- Mg5ZnO6 [Cmmm], (010) surface, 6.3 Å film: LAK ionization potential (IP) 4.64 eV